Simulation summary

With HSE06 on r2SCAN geometries, we obtain for an O atom (bonded to 2 In and 2 Zn; 3.59 Å from the defect) at an O vacancy holding one H (charge +1; as H on metal; the missing O was bonded to 1 In and 3 Zn; nearest metals Zn at 1.9 Å, Zn at 2.3 Å, In at 2.6 Å, Zn at 2.9 Å and Ga at 3.2 Å) in amorphous InGaZnO4 (cooled at 270 K/ps) (remark: such values missed their lab check; a learned potential made the glass; includes a lasting rearrangement of the glass) a quadrupole coupling C_Q of ¹⁷O of -2.07 MHz.